{"compound": "Ti2Ir2BiSb", "space_group": "P-4m2", "method": "DFT-LDA", "bulk elastic modulus [GPa]": 171}
{"compound": "Ni2InSn", "space_group": "P63/mmc", "method": "GGA-PBEsol", "bulk elastic modulus [GPa]": 130}